First-principles data

1. LiSnPbCl₅ (P1, #1): PBEsol mean Pb–neighbor distance (6 nearest neighbors) 2.868 Å